Computed values

At the HSE06 level, S_N in Ga6NP2As3 (Pm) (site fraction 1/4) shows a substitution energy E_sub of -2.03 eV.
According to r2SCAN, a (010) slab of Ca2AgCu2 (C2/c) (11.1 Å slab) has a ⟨dNN⟩ of 2.667 Å, a film thickness (nucleus to nucleus) of 9.624 Å and a closest atom–atom distance of 2.392 Å.
At the PBEsol level, the (100) surface of ScZr2In3 (Cmmm) (6.6 Å film) shows a specific surface energy of 1.35 J/m^2.
At the r2SCAN+rVV10 level, Re_Hf in HfO2 (P4_2/nmc) (site fraction 1/16) shows a cell spin magnetic moment of 1 μ_B and a maximum site-projected spin moment of 0.585 μ_B.
At the PBEsol level, ordered Mg0.5Cd0.5S (Pmc2_1) shows a volume of 23.6 Å3/atom.
At the SevenNet-0 (machine-learned potential) level, Y2Sb4O8BrCl (I4/mmm) shows a formation enthalpy of -2.07 eV atom⁻¹.
According to r2SCAN, a (10-10) slab of AuCu5 (film thickness ca. 12 Å, Miller–Bravais indices {11-20} in the hexagonal parent, Ag substitution at the outermost Cu positions) has a computed band gap of 0.00 eV.
According to r2SCAN, CaPtSb (Pnma) has a density of states N(E) averaged over approximately EF ± 0.4 eV of 0.367 states/eV per atom.
According to LDA, a (11-20) slab of WTi2SiC4 (P3m1) (8.1 Å slab) has a computed band gap of 0.00 eV.
According to HSE12, a (100) slab of stannite Cu2HgSiTe4 (I-42m) (12.2 Å slab) has an ionization potential (IP) of 5.11 eV.
According to r2SCAN, a (101) slab of V5RuFe4 (P4/mmm) (8.5 Å slab) (remark: doubtful: the cells may be in different spin or electronic states, so their differences needn't come from the stated change) has a net magnetic moment μ of 0.66 μB per atom.
At the HISS level, the (11-20) surface of ZnMoN2 (P63/mmc) (4.3 Å film) shows a computed band gap of 0.93 eV.
According to rVV10, ordered PbSnSeS0.5Te0.5 (Amm2) has a volume of 29.6 Å3/atom.
According to r2SCAN, Li_Nb^0 in LiNbTe2 (P6_3/mmc) (32-atom cell, chemical potentials of the pure elements) (remark: doubtful: it includes the strain energy of another functional's geometry) has a ΔEf of 1.18 eV.
At the r2SCAN level, a (001) slab of NbRh8 (I4/mmm) (5.7 Å slab) shows a ⟨dNN⟩ of 2.639 Å, a film thickness (nucleus to nucleus) of 3.686 Å and a closest atom–atom distance of 2.619 Å.
At the PBEsol level, AgCo4MnTe2Se6 (R3m) shows a density of states N(E) averaged over approximately EF ± 0.4 eV of 0.417 states/eV per atom, a near-EF spin polarization of 9.51 %, a maximum site-projected spin moment of 3.551 μ_B and an alloy formation enthalpy from the F-43m parent compounds AgCo4MnSe8 and AgCo4MnTe8 of 10.16 meV/atom.
At the HSE06 level, a (010) slab of AgIn5 (~13 Å thick, outermost In replaced by Pb) (remark: doubtful) shows a density of states N(E) averaged over approximately EF ± 0.2 eV of 0.398 states/eV per atom.
At the vdW-DF-cx level, a (100) slab of Ti2WSi2 (P4/mbm) (9.7 Å slab) (remark: doubtful: it includes the strain energy of another functional's geometry) shows a specific surface energy of 2.99 J/m^2.
According to HISS, GaAl5As2Sb4 (P3m1) has a computed largest Eg near the Fermi energy of 1.106 eV and a computed gap between the highest occupied and lowest unoccupied levels of 1.106 eV.
At the r2SCAN level, V_Na^0 in CsNaHgS2 (C2/m) (30-atom cell, chemical potentials of the pure elements) shows a ΔEf of 3.41 eV.
At the PBEsol level, Pt3AgAu (Cm) shows a density of states N(E) averaged over approximately EF ± 0.4 eV of 0.889 states/eV per atom and an alloy formation enthalpy from the R-3m parent compounds Pt3Au2 and Pt3Ag2 of -9.496 meV/atom.
According to r2SCAN, a (110) slab of NbV4Fe5 (P4/mmm) (4.0 Å slab) (remark: doubtful) has a specific surface energy of 2.30 J/m^2.
At the HSE06 level, a (100) slab of CaRuAsF (P4/nmm) (8.1 Å slab) (remark: doubtful: it includes the strain energy of another functional's geometry) shows a specific surface energy of 1.29 J/m^2.
At the SG4 level, a (010) slab of Zr2FeSi2 (C2/m) (3.9 Å slab) shows a density of states N(E) averaged over approximately EF ± 0.2 eV of 1.036 states/eV per atom.